Computed values

DFT (LDA) gives a sheet of WSSe (space group P-3m1) (3 layers) (remark: doubtful) a CBM depth below vacuum of 4.23 eV.